Computed values

Task: estimate the binary-encounter-Bethe (BEB) theory on G0W0 levels//ωB97X-D3(BJ) result for gaseous SeCl(NCO) (name: chloro(isocyanato)selenium) (remark: this method missed its lab check).
Answer: maximum total ionisation cross section by electron impact 11.7 Å²

Task: estimate the binary-encounter-Bethe (BEB) theory on G0W0 levels//ωB97X-D3(BJ) result for gaseous SiCl2(NHtBu) (name: (tert-butylamido)dichlorosilicon) (remark: this method missed its lab check).
Answer: maximum total ionisation cross section by electron impact 23.8 Å²